DFT results

[r2SCAN] tetragonal (P42/nmc) HfO2 with Y on 12.5% of the cation sites and Nb on 12.5% of the cation sites, stress-free, one quasi-random Hf24Y4Nb4O64 cell (remark: not checked against measurements; the tetragonal cell is distorted, and is tetragonal only on average): orientationally averaged ε∞ = 4.79
[PBEsol] monoclinic P21/c Hf0.5Zr0.5O2 with 18.8% cation-site Gd doping and 4.69% of O sites vacant for charge compensation, stress-free, Hf13Zr13Gd6O61 SQS supercell, one configuration (remark: not checked against measurements): orientationally averaged ε∞ = 4.92
[PBEsol] polar orthorhombic (Pca21) ZrO2 with Sm on 12.5% of the cation sites and compensating vacancies on 3.12% of the O sites, stress-free, one quasi-random Zr28Sm4O62 cell (remark: not checked against measurements; a more distorted form of the stress-free polar phase is lower): orientationally averaged ε∞ = 5.32
[r2SCAN+rVV10] P42/nmc-phase HfO2 whose cation sites are 6.25% La and whose O sites are 1.56% vacant, the vacancies compensating the dopant, -1% biaxial strain relative to the polar phase's (001) plane, lowest-energy orientation for this phase, one Hf30La2O63 SQS cell (remark: not checked against measurements; the tetragonal cell is distorted, and is tetragonal only on average): orientationally averaged ε∞ = 4.69
[r2SCAN+rVV10] tetragonal P42/nmc phase of HfO2 with Gd (12.5% of cation sites) and Si (6.25% of cation sites), charge-balanced by vacancies on 3.12% of the O sublattice, stress-free, Hf26Gd4Si2O62 SQS supercell, one configuration (remark: not checked against measurements; the tetragonal cell is distorted, and is tetragonal only on average): orientationally averaged ε∞ = 4.54
[PBEsol] P42/nmc-phase Hf0.5Zr0.5O2 whose cation sites are 3.12% Mg and whose O sites are 1.56% vacant, the vacancies compensating the dopant, 0% biaxial strain relative to the polar phase's (001) plane, lowest-energy orientation for this phase, one Zr16Hf15MgO63 SQS cell (remark: not checked against measurements; the cell is held, and may deform if free): orientationally averaged ε∞ = 5.27
[r2SCAN] Hf0.5Zr0.5O2 in the monoclinic P21/c phase with cation-site fractions of 6.25% Y and 6.25% Sc and a compensating O-site vacancy fraction of 3.12%, stress-free, Hf14Zr14Y2Sc2O62 SQS supercell, one configuration (remark: not checked against measurements): orientationally averaged ε∞ = 4.56
[LDA] Al–Ce co-doped polar o-phase ZrO2 (Pca2_1) with Al on 6.25% and Ce on 3.12% of cation sites, compensated by vacancies on 1.56% of O sites, stress-free, Zr29Al2CeO63 SQS supercell, one configuration (remark: not checked against measurements): orientationally averaged ε∞ = 5.48
[r2SCAN] polar orthorhombic (Pca21) HfO2 with Y on 6.25% of the cation sites, Gd on 6.25% of the cation sites and compensating vacancies on 3.12% of the O sites, stress-free, one quasi-random Hf28Y2Gd2O62 cell (remark: not checked against measurements): orientationally averaged ε∞ = 4.58
[LDA] polar orthorhombic HfO2 (space group 29) with cation-site Y at 12.5% and compensating O vacancies on 3.12% of the O sublattice, stress-free, Hf28Y4O62 SQS supercell, one configuration (remark: not checked against measurements): orientationally averaged ε∞ = 4.99
[r2SCAN+rVV10] tetragonal (P42/nmc) HfO2 with Gd on 12.5% of the cation sites and compensating vacancies on 3.12% of the O sites, clamped to the polar phase's (001) plane at 0% biaxial strain, in its own lowest orientation, one quasi-random Hf28Gd4O62 cell (remark: not checked against measurements; the tetragonal cell is distorted, and is tetragonal only on average): orientationally averaged ε∞ = 4.61
[LDA] ZrO2, tetragonal, S.G. P42/nmc, N on 3.12% of anion sites, compensating O vacancies on 1.56% of O sites, lattice-matched to the (001) plane of the polar phase at 0% biaxial strain, in its own lowest-energy orientation, Zr32O61N2 supercell (remark: not checked against measurements): orientationally averaged ε∞ = 5.66
[LDA] tetragonal (P42/nmc) Hf0.5Zr0.5O2 with Lu on 6.25% of the cation sites and compensating vacancies on 1.56% of the O sites, clamped to the polar phase's (001) plane at -2% biaxial strain, in its own lowest orientation, one quasi-random Hf15Zr15Lu2O63 cell (remark: not checked against measurements): orientationally averaged ε∞ = 5.36
[r2SCAN] tetragonal P42/nmc phase of Hf0.5Zr0.5O2 with La (6.25% of cation sites) and Ge (3.12% of cation sites), charge-balanced by vacancies on 1.56% of the O sublattice, stress-free, Zr15Hf14La2GeO63 SQS supercell, one configuration (remark: not checked against measurements): orientationally averaged ε∞ = 4.84
[LDA] tetragonal P42/nmc phase of ZrO2 with Gd (6.25% of cation sites) and Sc (6.25% of cation sites), charge-balanced by vacancies on 3.12% of the O sublattice, stress-free, Zr28Gd2Sc2O62 SQS supercell, one configuration (remark: not checked against measurements): orientationally averaged ε∞ = 5.46
[PBEsol] Hf0.5Zr0.5O2 in the monoclinic P21/c phase, Gd substituting on 3.12% of cation sites and F on 1.56% of anion sites, stress-free, Zr16Hf15GdO63F SQS supercell, one configuration (remark: not checked against measurements): orientationally averaged ε∞ = 5.08
[PBEsol] P42/nmc-phase HfO2 whose cation sites are 3.12% Ba and whose O sites are 1.56% vacant, the vacancies compensating the dopant, stress-free, Hf31BaO63 SQS supercell, one configuration (remark: not checked against measurements; the tetragonal cell is distorted, and is tetragonal only on average): orientationally averaged ε∞ = 5.15
[r2SCAN] HfO2, tetragonal, S.G. P42/nmc, cation sites 6.25% Al and 6.25% P, stress-free, Hf28Al2P2O64 SQS supercell, one configuration (remark: not checked against measurements; the tetragonal cell is distorted, and is tetragonal only on average): orientationally averaged ε∞ = 4.50
[PBEsol] monoclinic P21/c Hf0.5Zr0.5O2 with 9.38% cation-site Cd doping and 4.69% of O sites vacant for charge compensation, stress-free, Zr15Hf14Cd3O61 SQS supercell, one configuration (remark: not checked against measurements): orientationally averaged ε∞ = 5.04
[PBEsol] Hf0.5Zr0.5O2 in the monoclinic P21/c phase with cation-site fractions of 6.25% Al and 6.25% Gd and a compensating O-site vacancy fraction of 3.12%, stress-free, Hf14Zr14Al2Gd2O62 SQS supercell, one configuration (remark: not checked against measurements; a more distorted form of the stress-free monoclinic phase is lower): orientationally averaged ε∞ = 4.94
[r2SCAN] P42/nmc-phase Hf0.5Zr0.5O2 whose cation sites are 12.5% La and whose O sites are 3.12% vacant, the vacancies compensating the dopant, 0% biaxial strain relative to the polar phase's (111) plane, lowest-energy orientation for this phase, one Hf14Zr14La4O62 SQS cell (remark: not checked against measurements; the tetragonal cell is distorted, and is tetragonal only on average): orientationally averaged ε∞ = 4.81
[r2SCAN] P42/nmc-phase ZrO2 whose cation sites are 6.25% Sc and whose O sites are 1.56% vacant, the vacancies compensating the dopant, -2% biaxial strain relative to the polar phase's (111) plane, lowest-energy orientation for this phase, one Zr30Sc2O63 SQS cell (remark: not checked against measurements): orientationally averaged ε∞ = 5.00
[LDA] ZrO2 in the monoclinic P21/c phase with cation-site fractions of 12.5% La and 6.25% Si and a compensating O-site vacancy fraction of 3.12%, stress-free, Zr26La4Si2O62 SQS supercell, one configuration (remark: not checked against measurements): orientationally averaged ε∞ = 5.04
[r2SCAN] monoclinic (P21/c) Hf0.5Zr0.5O2 with Al on 3.12% of the cation sites and F on 1.56% of the anion sites, stress-free, one quasi-random Zr16Hf15AlO63F cell (remark: not checked against measurements): orientationally averaged ε∞ = 4.63
[HSE06] polar orthorhombic HfO2 (space group 29) with cation-site Dy at 12.5% and compensating O vacancies on 3.12% of the O sublattice, stress-free, Hf28Dy4O62 SQS supercell, one configuration (remark: not checked against measurements): orientationally averaged ε∞ = 4.30
[r2SCAN] P42/nmc-phase ZrO2 whose cation sites are 3.12% Mn and whose O sites are 1.56% vacant, the vacancies compensating the dopant, stress-free, Zr31MnO63 SQS supercell, one configuration (remark: not checked against measurements): orientationally averaged ε∞ = 5.05
[LDA] tetragonal (P42/nmc) ZrO2 with La on 12.5% of the cation sites and compensating vacancies on 3.12% of the O sites, clamped to the polar phase's (001) plane at 0% biaxial strain, in its own lowest orientation, one quasi-random Zr28La4O62 cell (remark: not checked against measurements; the tetragonal cell is distorted, and is tetragonal only on average): orientationally averaged ε∞ = 5.45
[r2SCAN+rVV10] monoclinic Al:HfO2 (space group P21/c) with 6.25% Al on the cation sublattice, 1.56% compensating vacancies on the O sublattice and sequential dopant filling of adjacent cation layers perpendicular to the polar phase's c axis, no applied stress or strain, modeled with a Hf30Al2O63 cell (remark: not checked against measurements): orientationally averaged ε∞ = 4.47
[r2SCAN+rVV10] polar orthorhombic (Pca21) HfO2 with Ni on 9.38% of the cation sites and compensating vacancies on 4.69% of the O sites, stress-free, one quasi-random Hf29Ni3O61 cell (remark: not checked against measurements): orientationally averaged ε∞ = 4.71
[r2SCAN+rVV10] tetragonal ZrO2 (P42/nmc) with cation sites 3.12% occupied by Ge and O sites 1.56% vacant, uncompensated, stress-free, Zr31GeO63 SQS supercell, one configuration (remark: not checked against measurements): orientationally averaged ε∞ = 5.16
[HSE06] tetragonal (P42/nmc) Hf0.5Zr0.5O2 with Eu on 18.8% of the cation sites and compensating vacancies on 4.69% of the O sites, stress-free, one quasi-random Hf13Zr13Eu6O61 cell (remark: not checked against measurements; the tetragonal cell is distorted, and is tetragonal only on average; nearer to cubic than to tetragonal): orientationally averaged ε∞ = 4.44
[r2SCAN+rVV10] Ta,N-codoped t-Hf0.5Zr0.5O2 (P42/nmc) with 6.25% Ta on the cation sublattice and 3.12% N on the anion sublattice, stress-free, Hf15Zr15Ta2O62N2 SQS supercell, one configuration (remark: not checked against measurements; the cell is held, and may deform if free): orientationally averaged ε∞ = 5.05